Calculated properties

tetragonal Cs4PoO5 (I4) was studied in r²SCAN shifted to the HSE06 gap, where its refractive index at long wavelengths equals 1.82, its electronic permittivity equals 3.31, its refractive index at 589 nm equals 1.88, its birefringence at long wavelengths equals 0.108, its birefringence at 589 nm equals 0.139 and its onset of direct absorption at 1 per μm equals 3.03 eV. orthorhombic Na2ScBr5 (Cmcm) was studied in r²SCAN+rVV10 shifted to the HSE06 gap, where its refractive index at long wavelengths equals 1.77, its electronic permittivity equals 3.12, its refractive index at 589 nm equals 1.81, its birefringence at long wavelengths equals 0.054, its birefringence at 589 nm equals 0.061 and its Abbe number equals 22. Within r²SCAN shifted to the HSE06 gap, triclinic Na4P4O12·4H2O (P-1) is found to have a refractive index at long wavelengths of 1.48, an electronic permittivity of 2.18, a refractive index at 589 nm of 1.48, a birefringence at long wavelengths of 0.025, a birefringence at 589 nm of 0.025 and a Abbe number of 82. In the lab, NaH2PO4 (P21/c) shows a refractive index of 1.507 (at 589 nm, middle principal value). Within r²SCAN shifted to the HSE06 gap, orthorhombic Sr2ScGaO5 is found to have a refractive index at long wavelengths of 1.85, an electronic permittivity of 3.43, a refractive index at 589 nm of 1.88, a birefringence at long wavelengths of 0.027, a birefringence at 589 nm of 0.028 and a Abbe number of 40.